Simulation summary

InBi (P4/nmm) by r²SCAN+rVV10 -> mean energy of a set of vacancies 1.07 eV
Ca12Bi7AlGe12O48 (R-3) by r²SCANh -> calculated band gap 4.01 eV
InCuSiTe$_{4}$ (I-4, #82) by r²SCAN+rVV10 -> formation energy -0.22 eV per atom
B-site ordered inverse spinel Fe$_{2}$NiO$_{4}$ (P4$_{1}$22, #91) by r²SCAN+U -> calculated least direct gap 2.45 eV
Sb$_{2}$S (Pmmn, #59) by optB86b-vdW -> density 4.84 g/cm³, energy above competing phases 156 meV/atom, states at Fermi level 0.05 per eV per atom
Al$_{2}$Mg$_{2}$S$_{5}$ (P-3m1, #164) by r²SCAN+rVV10 -> elongation of the equilibrium shape 1, flatness of the equilibrium shape 5.09, share of the equilibrium shape on its main form of face 74 %, mean surface energy of the equilibrium shape 0.28 J/m², formation energy of a 5 nm particle -1.386 eV per atom, sphericity of the equilibrium shape 0.60
PbTl$_{2}$S$_{2}$ (R-3m, #166) by r²SCAN+rVV10 -> net magnetic moment 0.00 μB per atom
Be$_{15}$CuS$_{16}$ (I-42m, #121) by r²SCAN (remark: the magnetic order is undecided) -> net magnetic moment 0.03 μB per atom
In$_{3}$Te (Imma, #74) by r²SCAN+rVV10 -> density 6.90 g/cm³, energy above competing phases 54 meV/atom, cohesive energy 2.78 eV/atom, states at Fermi level 0.36 per eV per atom
MoGe$_{2}$ (P6$_{2}$22, #180) by GGA-PBEsol -> density 9.00 g/cm³, energy above competing phases 50 meV/atom, states at Fermi level 0.13 per eV per atom [lab value: MoGe2 (β, MoSi2 type, I4/mmm): density 8.91 g/cm³ (X-ray)]
ordered YTe$_{0.8}$Se$_{0.2}$ (I4/m, #87), (310) surface by r²SCAN+rVV10 -> surface energy 0.65 J/m²
AlZr$_{3}$N (Cmcm, #63) by r²SCAN -> elongation of the equilibrium shape 1.01, flatness of the equilibrium shape 1.05, share of the equilibrium shape on its main form of face 28.8 %, mean surface energy of the equilibrium shape 1.98 J/m², formation energy of a 5 nm particle -0.822 eV per atom, sphericity of the equilibrium shape 0.95
LaAgC$_{2}$O$_{6}$ (Pmc2$_{1}$, #26) by r²SCAN+rVV10 -> bulk modulus 84 GPa
Sr$_{11}$Sb$_{10}$ (Immm, #71) by r²SCAN -> net magnetic moment 0.00 μB per atom
ordered TiGe$_{0.5}$Si$_{0.5}$ (P2$_{1}$/m, #11), compare: elements by DFT-LDA -> volume in LDA 14.65 Å³ per atom, formation energy in LDA -0.774 eV per atom
NiBaF$_{4}$ (Cmc2$_{1}$, #36) by r²SCAN -> bulk modulus 63 GPa
Y3BiTe2 (P-3m1) by r²SCAN+rVV10 -> net magnetic moment 0.00 μB per atom
Ca8Nb7SbO24(O2)4 (P1) by r²SCAN -> shear modulus 38 GPa, Young's modulus 101 GPa
Au$_{2}$HgSe$_{2}$ (C2/m, #12) by G₀W₀@r²SCAN -> calculated band gap by G0W0 2.08 eV
AgZn3InS5 (P1), interstitial Co by r²SCAN, against HSE06's band edges -> defect's donor level, below the conduction-band bottom 0.37 eV, defect's deepest level, from the nearer band edge 0.69 eV
Hg2BeTe3 (Cmc21), (100) surface by r²SCAN -> surface energy 0.13 J/m²
Bi$_{2}$Se$_{3}$O$_{10}$ (C2/c, #15), Pb$_{Bi}$ defect by derived from HSE06, and from the study of a defect (r²SCAN, against HSE06's band edges, with one trapped carrier's self-interaction removed) -> distance of the dopant's acceptor level from the nearer band edge 1.22 eV
HgAg$_{2}$SiS$_{4}$ (I-42m, #121) by an optimally tuned hybrid (PBE-based) -> tuned share of exact exchange at short range 26.7 %, spread of the Wannier function that it's tuned on 2.16 Å²
ScPd (Pm-3m) by r²SCAN -> density 7.03 g/cm³, energy above competing phases -66 meV/atom, cohesive energy 4.97 eV/atom, states at Fermi level 0.60 per eV per atom